Calculated properties

r²SCAN run on TaRuSi [P-62m] finished: states at Fermi level with spin-orbit coupling = 0.70 per eV per atom, cohesive energy with spin-orbit coupling = 6.77 eV/atom
r²SCAN run on tetragonal AmNi2GeP [I4mm] finished: states at Fermi level with spin-orbit coupling = 0.81 per eV per atom
r2SCAN+rVV10 run on orthorhombic CsRb2Te2 [Cmcm] finished: states at Fermi level with spin-orbit coupling = 0.07 per eV per atom
r²SCAN run on tetragonal FeRuRh2Ir4 [P4/mmm] finished: states at Fermi level with spin-orbit coupling = 1.03 per eV per atom, cohesive energy with spin-orbit coupling = 5.88 eV/atom
r²SCAN run on orthorhombic Pt2TlSn [Pmmn] finished: states at Fermi level with spin-orbit coupling = 0.37 per eV per atom
r²SCAN run on tetragonal NiRh4Ir4 [I4/mmm] finished: states at Fermi level with spin-orbit coupling = 1.18 per eV per atom, cohesive energy with spin-orbit coupling = 5.70 eV/atom
r²SCAN run on Ra2ScIrO6 [Fm-3m] finished: states at Fermi level with spin-orbit coupling = 0.29 per eV per atom
r²SCAN run on KPdNp2S4 [Cmcm] finished: states at Fermi level with spin-orbit coupling = 0.25 per eV per atom
r²SCAN run on monoclinic Ca2Mg3Pt2Sn [Cm] finished: states at Fermi level with spin-orbit coupling = 0.41 per eV per atom
r²SCAN run on cubic V6SnAs [Pm-3] finished: states at Fermi level with spin-orbit coupling = 0.79 per eV per atom
r²SCAN run on cubic Rh2AuSn [Fm-3m] finished: states at Fermi level with spin-orbit coupling = 0.28 per eV per atom
r²SCAN run on monoclinic Rh8Pt3 [C2/m] finished: states at Fermi level with spin-orbit coupling = 1.36 per eV per atom, cohesive energy with spin-orbit coupling = 5.26 eV/atom
r²SCAN run on tetragonal Pd12In3Bi [P4/mmm] finished: states at Fermi level with spin-orbit coupling = 0.62 per eV per atom
r²SCAN run on Ni6Au2NS [R-3m] finished: states at Fermi level with spin-orbit coupling = 0.73 per eV per atom
r²SCAN run on Sc4OsCu2Ga [R-3m] finished: states at Fermi level with spin-orbit coupling = 0.57 per eV per atom
r²SCAN run on monoclinic Co4Rh3Ir2 [C2/m] finished: states at Fermi level with spin-orbit coupling = 0.78 per eV per atom, cohesive energy with spin-orbit coupling = 5.21 eV/atom
r2SCAN+rVV10 run on monoclinic PdSnSe4 [P2/m] finished: states at Fermi level with spin-orbit coupling = 0.11 per eV per atom
r²SCAN run on tetragonal CaPtGe3 [I4mm] finished: states at Fermi level with spin-orbit coupling = 0.27 per eV per atom
r²SCAN run on tetragonal Sr2Pt3AlGe4 [P-4m2] finished: states at Fermi level with spin-orbit coupling = 0.37 per eV per atom
r²SCAN run on TiMn2Ir3 [Cmmm] finished: states at Fermi level with spin-orbit coupling = 0.36 per eV per atom, cohesive energy with spin-orbit coupling = 5.69 eV/atom
r²SCAN run on TiNiRuIr [Pmmm] finished: states at Fermi level with spin-orbit coupling = 0.79 per eV per atom, cohesive energy with spin-orbit coupling = 5.94 eV/atom
r²SCAN run on Sr2Pd3AgSn4 [P-4m2] finished: states at Fermi level with spin-orbit coupling = 0.44 per eV per atom
r2SCAN+rVV10 run on monoclinic La6SnTe5 [C2/m] finished: states at Fermi level with spin-orbit coupling = 0.53 per eV per atom
r2SCAN+rVV10 run on rhombohedral Hf2CBi2 [R-3m] finished: states at Fermi level with spin-orbit coupling = 0.28 per eV per atom